First-principles data

rhombohedral MgB9N(0001) grown on tetragonal MgF2(101) by r²SCAN+rVV10 with HSE06 band edges -> valence band discontinuity ΔE_v (positive if higher in MgB9N) 5.33 eV, conduction band discontinuity ΔE_c (positive if higher in MgB9N) -1.95 eV
R-3m NaHoS2(10-14) on Fd-3m Si(100), fit 4 by r²SCAN+rVV10 with HSE06 band edges (remark: 4f levels left out) -> valence band discontinuity ΔE_v (positive if higher in NaHoS2) -2.18 eV, conduction band discontinuity ΔE_c (positive if higher in NaHoS2) -0.181 eV
rhombohedral Ga7Te10(01-12) grown on orthorhombic LaScO3(001) by r²SCAN+rVV10 with HSE06 band edges -> valence band discontinuity ΔE_v (positive if higher in Ga7Te10) 1.67 eV, conduction band discontinuity ΔE_c (positive if higher in Ga7Te10) -2.69 eV
monoclinic Te2O5(10-1) grown on rhombohedral Al2O3(0001) by r²SCAN+rVV10 with HSE06 band edges -> valence band discontinuity ΔE_v (positive if higher in Te2O5) -0.235 eV, conduction band discontinuity ΔE_c (positive if higher in Te2O5) -5.10 eV
orthorhombic MgGeN2(010) grown on cubic ZnS(110), lattice match 2 by r²SCAN+rVV10 with HSE06 band edges -> valence band discontinuity ΔE_v (positive if higher in MgGeN2) -1.02 eV, conduction band discontinuity ΔE_c (positive if higher in MgGeN2) -0.262 eV
monoclinic Bi2In4S9(001) grown on tetragonal CuGaSe2(110) by r²SCAN+rVV10 with HSE06 band edges -> valence band discontinuity ΔE_v (positive if higher in Bi2In4S9) -1.15 eV, conduction band discontinuity ΔE_c (positive if higher in Bi2In4S9) -0.206 eV
tetragonal BaHI(001) grown on tetragonal Ba2HfS4(001) by r²SCAN+rVV10 with HSE06 band edges -> valence band discontinuity ΔE_v (positive if higher in BaHI) -0.448 eV, conduction band discontinuity ΔE_c (positive if higher in BaHI) 1.42 eV
cubic Na2Se(110) grown on orthorhombic Ca3AsN(100) by r²SCAN+rVV10 with HSE06 band edges -> valence band discontinuity ΔE_v (positive if higher in Na2Se) -3.32 eV, conduction band discontinuity ΔE_c (positive if higher in Na2Se) -2.01 eV